Calculations on orthorhombic AgClRb2 [Cmcm, orthorhombic] with DFT (PBEsol) yield a shear modulus (Hill average) of 6.64 GPa, a Young's modulus (Hill average) of 16.82 GPa, a Poisson's ratio (Hill average) of 0.267, a longitudinal speed of sound in a polycrystal of 2.449 km/s, a transverse speed of sound in a polycrystal of 1.380 km/s and an elastic Debye temperature of 136.6 K.

Calculations on tetragonal As2Ca2CsK [P4mm, tetragonal] with DFT (PBEsol) yield a lowest optical phonon at the zone centre (negative if imaginary) of 45.10 cm⁻¹, a mean electronic relative permittivity of 6.162, an onset of strong absorption (10 per μm) of 2.118 eV, a reflectance at 589 nm of 31.23 %, a refractive index at 589 nm of 3.470 and an extinction coefficient at 589 nm of 0.450.

With DFT (PBEsol), we obtain for monoclinic MoP2 [C2/m, monoclinic] a volume of 14.3 Å³/atom.

With PET-OMat-S (machine-learned potential), we obtain for MgCd2Hg2Te5 [Imm2] (+1.5% biaxial strain in the (001) plane) a volume of 36.6 Å³/atom.

Calculations on ZnSnSb2 [I-42d] (-1% biaxial strain in the (110) plane) with r2SCAN meta-GGA yield an energy relative to the unstrained cell of 1.994 meV/atom and a mean in-plane stress, positive in tension of -1.023 GPa.

With HSE06 hybrid DFT, we obtain for monoclinic CO2 [C2/m, monoclinic] a theoretical band gap of 8.62 eV.

With PET-MAD-S 1.6 (machine-learned potential), we obtain for hexagonal Ge2PbPt2 [P6_3/mmc, hexagonal] a lowest optical phonon at the zone centre (negative if imaginary) of 33.44 cm⁻¹.

Calculations on tetragonal AgAl3Bi2Se2 [P-4m2, tetragonal] (at p = 2 GPa) with MS-PBEl yield a volume of 27.6 Å³/atom.